{"compound": "CaPd4As2", "space_group": "Cmmm", "method": "DFT-r2SCAN", "ε″ (interband, 3 eV)": 11, "ε″ (interband, 5 eV)": 4.8}
{"compound": "Ba₂Cu₃AgSb₄", "space_group": "P4̄m2", "method": "r2SCAN+rVV10", "ε″ (interband, 0.5 eV)": 39, "ε″ (interband, 0.75 eV)": 21, "ε″ (interband, 1 eV)": 12, "ε″ (interband, 1.25 eV)": 6.6, "ε″ (interband, 1.5 eV)": 5.1, "ε″ (interband, 2 eV)": 8.2}
{"compound": "Au2TeSe", "space_group": "Cm", "method": "r2SCAN+rVV10", "ε″ (interband, 3 eV)": 5.6, "ε″ (interband, 5 eV)": 12}
{"compound": "Ag2Au2Al", "space_group": "Cmc21", "method": "DFT-r2SCAN", "ε″ (interband, 3 eV)": 6.2, "ε″ (interband, 5 eV)": 4.3}